Computed values

PET-OMat-S (machine-learned potential) gives TaNiTi2 (space group P4/mmm) a formation energy of -0.19 eV per atom. PET-OMat-S (machine-learned potential) gives Ag3 Sn1 (space group P63/mmc, #194) a formation energy of -0.02 eV per atom. Experimentally, Ag3 Sn1 (ε, Pmmn) has a formation enthalpy of -16.7 kJ/mol (298 K, nominal composition Ag0.744Sn0.256, tin solution calorimetry). BEEF-vdW predicts that Ta2Cu3IrAl2 (space group P4mm) has a formation energy of -0.26 eV per atom. optB88-vdW gives B1 C2 Mg2 (space group I4/mmm, #139) a formation energy of 0.15 eV per atom. GAM predicts that Cd1 Na2 Sn1 Te4 (space group I-4, #82) has a formation energy of -0.47 eV per atom. PBEsol gives Cd1 Cl4 Na2 (space group Cmmm, #65) a formation energy of -1.54 eV per atom. r²SCAN predicts that Ag1 Al1 Au2 (space group P4/mmm, #123) has a formation energy of -0.24 eV per atom. r²SCAN gives Ag5 Mg1 Sr1 (space group I-4m2, #119) a formation energy of -0.20 eV per atom. PET-OMAD-S (machine-learned potential) gives Cd1 Se2 Te4 Zn5 (space group P3m1, #156) a formation energy of -0.46 eV per atom. MS2 gives Ag2HgSnSe4 (space group I-42m) (remark: doubtful: it includes the strain energy of another functional's geometry) a formation energy of -0.19 eV per atom. PET-OMat-S (machine-learned potential) gives Ag1 Cu2 Na1 Se2 (space group P-3m1, #164) a formation energy of -0.33 eV per atom. HSE06 gives Ir1 Ni3 (space group Pm-3m, #221) (remark: doubtful: it includes the strain energy of another functional's geometry) a formation energy of 0.23 eV per atom. r2SCAN+D3(BJ)-ATM gives Ba4N2HI (space group R-3m) a formation energy of -1.05 eV per atom. r²SCAN gives Br6 Cs2 Fr1 I3 (space group C2/m, #12) a formation energy of -1.27 eV per atom. PBEsol predicts that As4 Nb1 Ta3 (space group C2, #5) has a formation energy of -0.65 eV per atom. r2SCAN+D3(BJ) predicts that I1 Na1 O6 Ra2 (space group Fm-3m, #225) has a formation energy of -2.04 eV per atom. OFR2 predicts that Ba1 Hg1 Sn1 (space group P-6m2, #187) has a formation energy of -0.64 eV per atom. r²SCAN predicts that As4 Ga1 In3 (space group P-3m1, #164) has a formation energy of -0.07 eV per atom. r²SCAN gives Ru2 Ta1 Zr1 (space group P4/mmm, #123) a formation energy of -0.53 eV per atom. HSE06 gives In2 N4 Sc1 Y1 (space group Pm, #6) a formation energy of -0.81 eV per atom. PBEsol predicts that MgBe3S2Te2 (space group R3m) has a formation energy of -0.62 eV per atom. PET-OMat-S (machine-learned potential) gives CsCl-type ruthenium monosilicide (space group Pm-3m, #221) a formation energy of -0.62 eV per atom. Experimentally, RuSi (phase not stated) has a formation enthalpy of -84.5 kJ/mol (298 K). HSE06 predicts that As2 Ba1 Ir2 (space group I4/mmm, #139) has a formation energy of -0.79 eV per atom. AM05 predicts that Rb2NaP (space group P63/mmc) has a formation energy of -0.29 eV per atom. rev-vdW-DF2 predicts that CaAuGe (space group P63/mmc) (remark: doubtful: it includes the strain energy of another functional's geometry) has a formation energy of -0.68 eV per atom. vdW-DF-cx predicts that Ca2 Cu2 Ge1 Si1 (space group P-6m2, #187) (remark: doubtful: it relaxed to a cell whose proportions differ from the given one's by over 8%) has a formation energy of -0.44 eV per atom. PBEsol predicts that LiCu2Sb2 (space group I4/mmm) has a formation energy of -0.05 eV per atom. RPA@r2SCAN predicts that Hf2 Pt1 V3 (space group R-3m, #166) has a formation energy of -0.46 eV per atom. LDA gives dinickel boride (space group P63/mmc, #194) a formation energy of -0.15 eV per atom. When Ni2B (tetragonal, I4/mcm) is measured, the formation enthalpy is -63.8 kJ/mol (298 K). PET-OMat-S (machine-learned potential) predicts that silver gallium selenide (space group P3m1, #156) has a formation energy of -0.34 eV per atom. Experimentally, AgGaSe2 (I-42d) has a formation enthalpy of -239.4 kJ/mol (298 K, EMF). r²SCAN predicts that Ca2 S3 Y1 (space group P-3m1, #164) has a formation energy of -2.41 eV per atom. optB88-vdW predicts that LaIr3Ge2 (space group P6/mmm) has a formation energy of -0.65 eV per atom.